First-principles data

We ran ωB97X-D3(BJ) on gaseous PtBr2(CO)⁻ (doublet, anion of: dibromo(carbonyl)platinum) and found that its zero-point energy is 0.259 eV, its lowest harmonic wavenumber is 54 cm-1 and its highest harmonic wavenumber is 2096 cm-1. When gaseous ZnEt2(NH3)⁻ (doublet, in loosely held pieces, anion of: amminediethylzinc) is calculated with ωB97X-D3(BJ) (remark: more diffuse functions might bind the anion more; the ion is at best metastable), the zero-point energy is 4.436 eV.